DFT results

dissociation of adsorbed HCN into adsorbed CH and N on Al/Co-terminated CoAl(110) with 14.3 preadsorbed Al atoms per nm², 0.91 nm² cell by harmonic transition-state theory on r2SCAN+rVV10//rev-vdW-DF2 (remark: the same calculation in rev-vdW-DF2 missed its lab check on clean surfaces' barriers; the surface itself rearranges; the slab's lower magnetic state isn't used) → base-10 logarithm of the per-site reverse rate constant in s⁻¹ at 300 °C and unit coverages -9.6